formula & symmetry & case & method & result & experimental value \\
\hline
PaLi₃Se₄ & P2/c, #13 & - & r2SCAN+rVV10 & energy to give off solid Se 1.39 eV per Se atom; mass that the first step gives off as Se 7.0 % & - \\
Ni₂BeOF₄ & I4₁/amd, #141 & - & r2SCAN+U & energy of formation -2.4 eV/atom & - \\
NiNa₂IO₆ & P2₁/c, #14 & - & r2SCAN+U & density 4.92 g/cm³; energy above competing phases 110 meV/atom; states at Fermi level 0.64 per eV per atom & - \\
VRb₂Cl₄F₂ & C2/m, #12 & - & r2SCAN+rVV10 & density 3.06 g/cm³; energy above competing phases -7 meV/atom; cohesive energy 3.91 eV/atom & - \\
RhLiTe₄ & P2₁/c, #14 & - & r²SCAN & energy of formation -0.5 eV/atom & - \\
MnRbCl₃ & Pnma, #62 & - & r2SCAN+U+rVV10 & energy of formation -1.9 eV/atom & MnRbCl3 (hexagonal, hexagonal BaTiO3 type, P63/mmc): formation enthalpy = -224.7 kcal/mol (298 K, solution calorimetry) \\
Fe2O(AsO4) & C2/c & - & r2SCAN+U & density 4.60 g/cm³; energy above competing phases 29 meV/atom & - \\
Rb2PdI5Br & P4212 & - & r2SCAN+rVV10 & density 4.95 g/cm³; energy above competing phases 9 meV/atom; cohesive energy 2.58 eV/atom & - \\
ZrTh₂O₆ & Fmm2, #42 & - & HSE & theoretical band gap 5.1 eV & - \\
PbGeO₃ & R-3, #148 & - & r²SCAN & density 6.35 g/cm³; energy above competing phases -20 meV/atom; cohesive energy 4.69 eV/atom & PbGeO3 (phase not stated): density = 6.54 g/cm³ (single crystal) \\
Mn₂CoF₆ & C2/m, #12 & transition: Curie & r2SCAN+U fit to orders & Curie-Weiss temperature by the fit to orders -63 K & - \\
Ir₅OsTi₂B & P4/nmm, #129 & - & r²SCAN & volume 14 Å³/atom & - \\